Calculated properties

Compound & Symmetry & Theory & Heat of formation [eV/atom] \\
\hline
BiInSn$_{2}$O$_{8}$ & Immm, #71 & r2SCAN meta-GGA & -1.57 \\
NbMoN$_{3}$ & Cmcm, #63 & r2SCAN meta-GGA & -0.67 \\
MnFeGe & P-62m, #189 & r2SCAN meta-GGA & -0.13 \\
Cs8Zn8Mo12O47(O2) & P1 & r2SCAN meta-GGA & -2.07 \\
In$_{2}$SeS & P3m1, #156 & rev-vdW-DF2 & -0.41 \\
VOs & Pm-3m, #221 & r2SCAN meta-GGA & -0.32 \\
Co2Ni3P3 & I4/mmm & r2SCAN meta-GGA & -0.49 \\
CrTe$_{16}$S$_{7}$O$_{56}$ & Pm, #6 & r2SCAN+rVV10 & -1.29 \\
AlSiTe3 & P-31m & r2SCAN+D4 & -0.33 \\
HgMoO$_{4}$ & C2/c, #15 & r2SCAN meta-GGA & -1.58 \\
Rb$_{7}$AsS$_{2}$ & Cmcm, #63 & HSE06+D3 & -0.88 \\
GaGeO2(AsO4) & C2 & r2SCAN+rVV10 & -1.65 \\